Simulation summary

According to RS-DDH, iodine incorporated on the selenium sublattice ($\mathrm{I_{Se}}$) (site 3 of 3) in Tl$_{2}$SiSe$_{3}$ [P$\bar{1}$] (I doping level: 5.56%) (remark: doubtful) has a theoretical widest gap near the Fermi level of 1.247 eV. When undoped Tl2SiSe3 (phase not stated) is measured, the band gap is 2.1 eV.
At the PBEsol level, carbon incorporated on the arsenic sublattice ($\mathrm{C_{As}}$) (site 2 of 2) in In$_{4}$PAs$_{2}$Sb [I$\bar{4}$] (1/8 substitution) shows a substitution energy of 3.34 eV.
At the HSE06 level, the (100) surface of Nb$_{8}$Co [I4/mmm] (14.4 Å slab) shows a density of states within about 0.2 eV of the Fermi level of 0.754 states/eV per atom, a spin polarisation near the Fermi level of 5.50 % and a largest spin moment on one atom of 1.896 μB.
At the r²SCAN50 level, Na$_{3}$Li$_{2}$SbO$_{5}$ [Cm] shows a theoretical band gap of 7.10 eV.
According to PBEsol, a neutral vacant vanadium site ($\mathrm{Va_{V}}$) (8-fold site) in V$_{6}$Mo$_{5}$Ir [Immm] (24-atom simulation cell, with respect to the elemental phases) has a defect formation energy of 3.76 eV.
At the PBEsol level, the (101) surface of La$_{5}$AgIn$_{4}$ [P4/mmm] (10.9 Å slab) shows a density of states within about 0.2 eV of the Fermi level of 1.187 states/eV per atom.
According to PBEsol, iron incorporated on the aluminum sublattice ($\mathrm{Fe_{Al}}$) (site 2 of 2) in Sc$_{9}$Al$_{3}$N$_{2}$ [P$\bar{3}$m1] (1/6 substitution) has a density of states within about 0.4 eV of the Fermi level of 0.794 states/eV per atom, a spin polarisation near the Fermi level of -8.93 %, a net spin moment of the cell of 1.721 μB and a largest spin moment on one atom of 2.582 μB.
At the LDA level, a neutral vacant zirconium site ($\mathrm{Va_{Zr}}$) in a sheet of Zr$_{2}$TiS$_{6}$ (cell size N$_{atoms}$ = 27) (remark: doubtful) shows an ionization potential of 6.60 eV.
According to PBEsol, the (001) surface of orthorhombic CaZrO3 [Pnma] (8.3 Å film) has an electron affinity of 2.18 eV.
According to r²SCAN+rVV10, a sheet of CaSb2O4 [C2/m] (1 layer) has a hole mass (harmonic mean over directions) of 0.920 m_e.
At the mBEEF level, tantalum incorporated on the lanthanum sublattice ($\mathrm{Ta_{La}}$) (site 1 of 2) in cubic La$_{2}$O$_{3}$ (1/16 substitution) shows a theoretical widest gap near the Fermi level of 3.427 eV and a theoretical gap between filled and empty levels of 0.000 eV. Experimentally, La2O3 (C-form, Ia-3) has an optical gap of 5.6 eV (film, onset of strong absorption, UV absorption edge).
At the vdW-DF3-opt1 level, the (110) surface of V8Au [I4/mmm] (12.5 Å film) shows a work function of 4.80 eV.
According to r2SCAN, Ca$_{3}$Ag$_{3}$AsP$_{2}$ [P$\bar{6}$] has a volume of 20.4 Å³ per atom.
At the LDA level, a neutral interstitial hydrogen atom ($\mathrm{H_{i}}$) in CaBi$_{2}$O$_{6}$ [P4$_{2}$/mnm] (36-atom simulation cell, with respect to the elemental phases) (remark: doubtful: it includes the strain energy of another functional's geometry) shows a defect formation energy of -2.22 eV.
According to SevenNet-0 (machine-learned potential), a neutral vacant yttrium site ($\mathrm{Va_{Y}}$) (next to 3 Si and 3 Te) in Y$_{6}$Si$_{2}$AsTe$_{3}$ [P$\bar{1}$] (36-atom simulation cell, with respect to the elemental phases) has a defect formation energy of 3.54 eV.
According to r²SCAN+SOC, the (001) surface of Ti$_{3}$MoRh [Cmcm] (4.4 Å slab) (remark: doubtful: it includes the strain energy of another functional's geometry) has a surface energy of 2.19 J/m².
At the HSE06 level, the (100) surface of gersdorffite-Pca21 (NiAsS) (11.2 Å slab) shows a work function of 5.29 eV.
According to PBEsol+DMFT, the (101) surface of FeSn$_{4}$ [P4/mcc] (4.2 Å slab) has a theoretical band gap of 0.00 eV.
According to r2SCAN, Ca$_{2}$Cd$_{2}$P$_{3}$ [C2/m] has a hole mass (harmonic mean over directions) of 0.371 m_e.
At the r2SCAN level, the (10-10) surface of Hf3RhCo2Al3 [P-62m] (11.9 Å film) shows a density of states within about 0.2 eV of the Fermi level of 0.683 states/eV per atom.
According to HSE06, Rh substituting for Ge in rutile GeO2 [P42/mnm] (1 in 16) has a theoretical gap between filled and empty levels of 1.862 eV, a net spin moment of the cell of 1 μB and a largest spin moment on one atom of 0.615 μB.
At the GW (G0W0 from r²SCAN) level, sulfur incorporated on the oxygen sublattice ($\mathrm{S_{O}}$) (site 8 of 8) in SiO$_{2}$ [P1] (1/40 substitution) shows a theoretical widest gap near the Fermi level of 8.239 eV and a theoretical gap between filled and empty levels of 8.239 eV. In the lab, undoped SiO2 (phase not stated) shows a band gap of 9.0 eV (300 K).
According to LDA, a slab cut parallel to the (001) plane of Ti$_{2}$Rh$_{3}$ (with a thickness of about 8 Å) has a work function of 4.69 eV.
According to r2SCAN, Ca$_{2}$CuAgCoO$_{2}$S$_{2}$ [I$\bar{4}$m2] has a net moment of 0.27 μB per atom.